Simulation summary

compound & space group & case & method & lowest q = 0 optical phonon frequency ν$_{opt}$ (minus sign if imaginary) [cm⁻¹] \\
\hline
V$_{4}$MoAl & P4/mmm, tetragonal & under 6 GPa & HISS & 63.90 \\
Li$_{4}$Cl$_{3}$Br & Pm$\bar{3}$m, cubic & +1.2% equibiaxial strain in (001) & r²SCAN & 90.47 \\
Ga$_{2}$AlB$_{3}$N$_{2}$P$_{4}$ & Cm, monoclinic & - & r²SCAN & 99.80 \\
B11 TiAg & P4/nmm & +2.4% uniaxial strain along [110], other dimensions held & MACE-MPA-0 (machine-learned potential) & 77.49 \\
TaAs & I4$_{1}$md, tetragonal & sheared by +1.5% between the [001] and [110] axes & MACE-MPA-0 (machine-learned potential) & 112.1 \\
Sn2Si3C3 & Pm & +0.5% biaxial strain in the (100) plane & r²SCAN & 77.58 \\
CdZnHg$_{2}$STe$_{3}$ & Amm2, orthorhombic & -0.8% equibiaxial strain in (001) & PET-OMat-S (machine-learned potential) & 18.46 \\
Sn$_{3}$Ge$_{4}$C & P3m1, trigonal & +2% [0001] uniaxial strain, lateral dimensions fixed & PET-OMAD-S (machine-learned potential) & 28.74 \\